Computed values

## Ba4Zn3AgPb4 (Imm2)
SevenNet-l3i5 (machine-learned potential) results
bulk modulus B: 31 GPa